Calculated properties

Calculations on ScInO₂ClBr (space group Pmm2, No. 25) with r²SCAN+D3(BJ) yield a V/N of 19.9 Å^3/atom. With r²SCAN, we obtain for GaAl2N3 (space group P63mc) (-0.5% biaxial strain in the (0001) plane) (remark: without LO-TO splitting) a highest Γ-point phonon frequency of 872 cm^-1.